Calculated properties

r2SCAN gives Co4Zn [I4/m] a nearest neighbours (Co–Co) of 2.46 Å and a nearest neighbours (Co–Zn) of 2.52 Å.

r²SCAN+U+rVV10 gives NiRb₂I₅ [I4mm, no. 107] a nearest neighbours (Ni–I) of 2.64 Å and a nearest neighbours (Rb–I) of 3.79 Å.

r²SCAN+rVV10 predicts that C₄H₈AsOPS₂ [P1̄, no. 2] has a nearest neighbours (C–H) of 1.09 Å, a nearest neighbours (P–O) of 1.50 Å, a nearest neighbours (C–S) of 1.83 Å and a nearest neighbours (As–S) of 2.25 Å.

r²SCAN+U+rVV10 predicts that K2LiMnCl5 [Cmc21] has a nearest neighbours (Li–Cl) of 2.24 Å, a nearest neighbours (Mn–Cl) of 2.43 Å and a nearest neighbours (K–Cl) of 3.03 Å.

r2SCAN gives Ac₂LuSbO₇ [Imma, no. 74] a nearest neighbours (Sb–O) of 2.00 Å, a nearest neighbours (Lu–O) of 2.21 Å and a nearest neighbours (Ac–O) of 2.36 Å.

r2SCAN predicts that LaYAg [I4mm] has a nearest neighbours (Y–Ag) of 3.08 Å and a nearest neighbours (La–Ag) of 3.37 Å.

r2SCAN predicts that La3Co2Si3 [P21/m] has a nearest neighbours (Co–Si) of 2.30 Å, a nearest neighbours (La–Co) of 2.89 Å and a nearest neighbours (La–Si) of 2.95 Å.

r²SCAN+rVV10 gives C₁₈H₁₆N₂ [P2₁/c, no. 14] a nearest neighbours (C–H) of 1.08 Å, a nearest neighbours (C–N) of 1.37 Å and a nearest neighbours (C–C) of 1.38 Å.

r2SCAN predicts that Cu₂BaCs₂H₆ [C2/m, no. 12] has a nearest neighbours (Cu–H) of 1.59 Å, a nearest neighbours (Ba–H) of 2.62 Å and a nearest neighbours (Cs–H) of 3.12 Å.

r2SCAN predicts that Pt₄Pd₃Fe₂ [C2/m, no. 12] has a nearest neighbours (Pd–Pd) of 2.70 Å, a nearest neighbours (Fe–Pt) of 2.71 Å and a nearest neighbours (Pd–Pt) of 2.71 Å.

r²SCAN+rVV10 gives TiCu₂Na₂Te₄ [C2/m, no. 12] a nearest neighbours (Cu–Te) of 2.60 Å, a nearest neighbours (Ti–Te) of 2.81 Å and a nearest neighbours (Na–Te) of 3.15 Å.

r²SCAN+rVV10 gives InZnCaBr₅ [C2/c, no. 15] a nearest neighbours (Zn–Br) of 2.41 Å, a nearest neighbours (Ca–Br) of 2.77 Å and a nearest neighbours (In–Br) of 3.11 Å.